First-principles data

With r2SCAN and HSE06, we obtain for tetragonal Cu2 F2 O4 Sr3 in I4/mmm, No. 139 a max. polar LO freq. of 664 cm-1.